rhombohedral yttrium oxyfluoride by r²SCAN => volumetric mass density 5.23 g cm⁻³, energy above the lowest-energy combination of other phases -28 meV atom⁻¹, cohesion energy 6.82 eV/atom [experiment: density 5.23 g/cm³ (rhombohedral, powder, X-ray density, X-ray diffraction)]
HgTe<sub>6</sub> (C2/c) by r2SCAN+rVV10 => magnetic moment per atom 0.00 μB per atom
NiLa<sub>3</sub> (Pnma) by anisotropic Eliashberg theory in r2SCAN => anisotropic Eliashberg T<sub>c</sub> (r2SCAN) 3.8 K
AlV<sub>3</sub>Zr<sub>2</sub> (P6<sub>3</sub>/mmc) by r²SCAN => magnetic moment per atom 0.15 μB per atom
Be<sub>2</sub>IrRe (Fm-3m) by r²SCAN => max. atomic moment 1.15 μB, volume magnetization μ<sub>0M</sub> 0.51 T, magnitude of the spin polarisation of the Fermi-level density of states 18 %, magnetic energy difference ΔE = E<sub>other</sub> − E<sub>FM</sub> (lowest-energy other order) 4 meV per magnetic atom
InSi<sub>2</sub>P(110) slab (Pmn2<sub>1</sub>) by r2SCAN+rVV10 => γ<sub>surf</sub> 0.94 J/m2
BiTlLiNa(101) slab (P4/nmm) by r²SCAN => E<sub>vac</sub> − E<sub>VBM</sub> 3.58 eV
Ru<sub>3</sub>FeSi<sub>6</sub> (Pbcn) by r²SCAN => bulk modulus K 213 GPa
LiCu2Sn (Fm-3m) by r²SCAN => bulk modulus K 88 GPa
silicon telluride (R-3m) by r2SCAN, from the optical spectrum => free-carrier plasma frequency ω<sub>p</sub> 4.31 eV
Cu12ZnAl2GeS16 (I-42m) by r²SCAN => bulk modulus K 87 GPa
cubic boron nitride, temperature: 300 by r²SCAN => largest principal value of the r2SCAN BTE lattice thermal conductivity tensor at room temperature 849.76 W/m-K, r2SCAN-BTE orientationally averaged lattice thermal conductivity at room temperature in the isotopically pure limit 1880.78 W/m-K, four-phonon scattering fraction for heat-carrying modes at room temperature from the Boltzmann transport equation with r2SCAN 1.0 %, MFP below which phonons contribute 50% of κ<sub>lat</sub> at room temperature (r²SCAN, BTE) 316.6 nm, κ<sub>ph</sub>,a (300 K, r2SCAN BTE) 849.76 W/m-K, lattice thermal conductivity along the b axis at room temperature (BTE, r2SCAN) 849.76 W/m-K [experiment: thermal conductivity 7.4 W/(cm K) (zinc blende, 300 K, highest experimentally achieved)]
InCd<sub>4</sub>Cu<sub>4</sub>Pd (R3m) by r²SCAN => energy width of the hyperbolic regime 0.00 eV, chroma in the L*a*b* color space 10, CIELAB lightness 77, a* (redness/greenness) 10, yellowness (b*) 0.0, smallest principal plasma frequency ħω_p 7.74 eV
Zn<sub>2</sub>MgN<sub>2</sub> (P-3m1) by r²SCAN => magnetic moment per atom 0.00 μB per atom
LiNbO3-type ZnTiO3 (R3c) by r²SCAN => minimum principal converse piezoelectric coefficient d with the field along the polar axis -1.1 pC/N, maximum thickness-shear electromechanical coupling coefficient k² 18.8 %, maximum effective transverse piezoelectric coefficient e<sub>31</sub>,f 2.98 C m⁻², (e<sub>31</sub>,f²/ε)_max 23.8 GPa
tungsten aluminum boride (Cmcm) by GGA-PBEsol => bulk modulus K 240 GPa